Computed values

BaAu2SiSe4 in I222, No. 23; r2SCAN; density 6.53 g/cm³; energy above competing phases 7 meV/atom; cohesive energy 3.82 eV/atom